Simulation summary

With r2SCAN, we obtain for Ag3 Li1 O2 in Ibam a mean linear thermal expansion at 300 K in the full quasi-harmonic approximation by r2SCAN of 15.2 10⁻⁶/K and a share of the positive part of the expansion at 300 K that modes with a negative Grüneisen parameter cancel, by r2SCAN of 1 %.
Calculations on MgCr2B2 in I4/mmm with r2SCAN yield a bulk modulus of 101 GPa.